| Formula | Space group | System | Theory | Remark | Result |
|---|---|---|---|---|---|
| alpha-quartz silica | P3_221, No. 154 | complex formed by substitutional boron on the silicon site and an oxygen vacancy defect, charge +1, C1 symmetry, local vibrational mode: the 2nd highest of 4 | HSE06 at r2SCAN's lattice | its lab check passed, but had no case like this | harmonic wavenumber ν̃ 1360 cm-1 |
| c-silicon | - | complex formed by a substitutional carbon dopant and a vacancy, overall spin moment 1 μB when the defect charge is +1, 0 μB when it is 0 | HISS | the spin is unsure; may be a broken-symmetry spin state; such values missed their lab check | 0 K emission peak width (FWHM) for capture of a VBM hole by the 0 charge state 0.08 eV |
| tetragonal (P42/nmc) ZrO2 with Si on 12.5% of the cation sites, with the dopants clustered on neighbouring sites | - | stress-free, Zr28Si4O64 cell | hybrid DFT (HSE06) | the same calculation in r2SCAN+rVV10 missed its lab check; the tetragonal cell is distorted, and is tetragonal only on average | mean static dielectric constant at fixed strain 31.7; lowest principal static dielectric constant at constant strain 20.3; median principal value of the static relative permittivity tensor, constant strain 34.4; highest principal static relative permittivity at constant strain 40.3 |
| gaseous Ru(allyl)(CO) | - | name: (allyl)(carbonyl)ruthenium | ωB97M-V//ωB97X-D3(BJ) | a ground state's spin is unsure; spin-contaminated | energy of the optimised anion relative to the vertically formed anion -0.09 eV |